formula  space group  functional  shear modulus [GPa]  modulus of elasticity [GPa]
SnPbCa2Te4  P4/mmm, #123  r²SCAN  25  63
SiP2O7  P21/c, #14  r²SCAN+rVV10  124  306
K2SiN2  Ibam, #72  r²SCAN  21  55
CdCuF4  I4/mcm, #140  r²SCAN+U  36  98
rock-salt SrTe  Fm-3m  r²SCAN  22.5  55.6
Y3O  R-3c, #167  r²SCAN  35  90
alpha′-CoFe  -  r²SCAN  119  297
C2H6Se2  Fdd2  r²SCAN+D4  4  11